| formula | symmetry | case | method | remark | mean outward shift of the defect site's first shell of neighbours [Å] | largest shift of a host atom [Å] |
|---|---|---|---|---|---|---|
| monoclinic Mg3Al2N4 | C2/c | neutral vacancy on the aluminum sublattice, 36-atom cell | DFT-PBEsol | - | 0.157 | 1.856 |
| monoclinic GeSiN2O | Cm | neutral vacancy on the oxygen sublattice, under -1.5% of biaxial strain in the (001) plane (on the ordered crystal's own axes), 35-atom cell | DFT-PBE | - | -0.259 | 0.405 |
| monoclinic Mo4S3Se4Te | Pm | neutral vacancy on the molybdenum sublattice (next to 3 S, 1 Se and 2 Te), 24-atom cell | PBE+D3(BJ) | - | -0.064 | 0.207 |
| tetragonal In2GaAlSb4 | P-4m2 | neutral gallium antisite on the antimony site (next to 2 Ga and 2 In), 32-atom cell | DFT-PBE | - | -0.142 | 0.196 |
| trigonal Mg6S2Se3Te | P3m1 | neutral vacancy on the magnesium sublattice (next to 3 Se and 1 Te), 48-atom cell | DFT-r2SCAN | - | -0.071 | 0.278 |
| GeSi3O8 | Cmmm | neutral O vacancy (site 3 of 3), 24-atom cell | DFT-PBEsol | - | -0.172 | 0.671 |
| orthorhombic SnSi3Ge4 | I212121 | neutral vacancy on the germanium sublattice (next to 2 Si and 2 Sn), 32-atom cell | DFT-PBEsol | - | -0.406 | 0.624 |
| hexagonal HfMoS4 | P-6m2 | neutral vacancy on the molybdenum sublattice, 24-atom cell | PBE+D3(BJ) | doubtful: the cell, or its vacuum, may be too small for this result | 0.119 | 0.658 |
| zinc telluride (ZnTe) | - | neutral vacancy on the tellurium sublattice, 32-atom cell | DFT-PBE | - | -0.087 | 1.233 |
| orthorhombic indium antimonide (InSb) | Cmcm | neutral antimony antisite on the indium site (site 1 of 2), 24-atom cell | DFT-PBE | - | 0.021 | 0.370 |
| cubic Mo6GaAl | Pm-3 | neutral vacancy on the gallium sublattice, 32-atom cell | DFT-PBEsol | - | -0.050 | 0.050 |
| trigonal In3P2Sb | P3m1 | neutral phosphorus antisite on the antimony site, 24-atom cell | DFT-PBEsol | - | -0.179 | 0.220 |
| rhombohedral GaAlAsBi | R3m | neutral gallium antisite on the arsenic site, 28-atom cell | DFT (LDA) | - | -0.061 | 0.114 |
| monoclinic GeSiCSn | Pm | neutral vacancy on the silicon sublattice (next to 4 Ge), 24-atom cell | DFT-r2SCAN | - | -0.498 | 1.624 |
| Al3InPAs3 | Amm2 | neutral As-on-In antisite, 32-atom cell | DFT-PBEsol | - | -0.005 | 0.014 |
| trigonal W4Se7Te | P3m1 | neutral vacancy on the selenium sublattice (site 5 of 7), 36-atom cell | PBE+D3(BJ) | - | -0.117 | 0.134 |